Computed values

HSE06-D3(BJ)//r2SCAN+rVV10 gives the reaction Si-N-H* + WF6 → Si-N-WF5* + HF (next cycle's ligand exchange; following N-H* + SiCl4 → N-SiCl3* + HCl and then N-SiCl3* + NH3 → N-SiCl2(NH2)* + HCl and then N-SiCl2(NH2)* + NH3 → N-SiCl(NH2)2* + HCl and then N-SiCl(NH2)2* + NH3 → N-Si(NH2)3* + HCl; the grafted Si is bonded to one NH of the surface) on β-Si₃N₄(0001) slab with 6.0 NH₂ and 6.0 NH surface sites per nm² (periodic cell with a 1.50 nm² cross section) a lowest unoccupied level of the slab (after the step, with any gaseous product gone, relative to vacuum) of -3.40 eV. r2SCAN+rVV10 predicts that the reaction N-H* + ZrCp(NMe2)3 → N-Zr(C5H5)(NMe2)2* + HNMe2 (first ligand exchange) on Si(100)-(2×1), with one NH2 and one H on each dimer, and every NH2 on the same side of the row (1.18 nm² cell) (remark: its k-points omit Γ, so the gap may be too wide) has a lowest unoccupied level of the slab (after the step, with any gaseous product gone, relative to vacuum) of -2.59 eV.